corundum (aluminium oxide), Ru_Al, charge -2, spin 1/2, about C1 symmetry, nucleus: Ru with 6 O at 2.10 to 2.30 Å, part of the defect and with the most spin; HSE06 hybrid DFT (remark: transition-metal guests' couplings missed their lab check; this charge is never the stable one; the orbital term is left out, and may be large); smallest-magnitude principal value of the ¹⁰¹Ru hyperfine tensor -15.6 MHz; A(¹⁰¹Ru) principal component of intermediate magnitude 91.3 MHz; largest-magnitude principal value of the ¹⁰¹Ru hyperfine tensor 94.4 MHz; core-polarization part of the isotropic ¹⁰¹Ru hyperfine coupling 21.2 MHz